DFT results

Crystal & Space group & Theory & Volume [Å³ per atom] \\
\hline
NbWC$_{2}$ & P4/mmm, No. 123 & PBEsol & 11 \\